According to DFT-LDA, the (010) surface plane of Ga2Al2NP3 (#8) (3.7-Å-thick slab) has an ionization energy of 6.03 eV. According to WC, the (100) surface plane of Li2BaAs2 (#139) (13.5-Å-thick slab) has an ionization energy of 2.81 eV. According to GGA-PBEsol, the (110) surface plane of La2OSe2 (#36) (4.0-Å-thick slab) has an ionization energy of 4.45 eV. According to DFT-LDA, the (001) surface plane of Tl2ZnF4 (#139) (20.7-Å-thick slab) has an ionization energy of 6.15 eV. According to HSE, the (11-20) surface of Mg2Zn3STe4 (R3m) (4.3 Å film) has an ionization energy of 6.09 eV. At the HSE level, the (010) surface plane of Cd2ZnSeTe2 (#8) (4.4-Å-thick slab) shows an ionization energy of 6.04 eV. According to TASK, the (100) surface of CdZn2SeTe2 (I-4m2) (4.3 Å film) has an ionization energy of 5.48 eV. According to r2SCAN+D3(BJ), the (010) surface plane of SrCaMgP2 (#36) (8.2-Å-thick slab) has an ionization energy of 2.91 eV. According to PBEsol+SOC, a two-dimensional crystal of ordered Hf0.8Ti0.2S0.2Se1.8 has an ionization energy of 5.47 eV. At the GGA-PBEsol level, the (11-20) surface plane of RaCd2P2 (#164) (11.0-Å-thick slab) shows an ionization energy of 3.80 eV. At the HSE level, the (001) surface plane of CsBr3 (#62) (14.3-Å-thick slab) shows an ionization energy of 7.19 eV. At the HSE level, a sheet of ilmenite-type SnTiO3 (R-3) (1 layer) shows an ionization energy of 6.08 eV. According to r²SCAN, the (110) surface plane of FeAs4 (#12) (10.5-Å-thick slab) has an ionization energy of 4.96 eV. According to HSEsol, the (100) surface plane of BiPO4 (#63) (7.0-Å-thick slab) has an ionization energy of 7.15 eV. According to r²SCAN, the (110) surface plane of ordered AgGe0.5Si0.5S2 (#31) (10.3-Å-thick slab) has an ionization energy of 5.72 eV. According to r²SCAN, a two-dimensional crystal of ordered Sn0.5Ge0.5Te (remark: doubtful) has an ionization energy of 4.26 eV.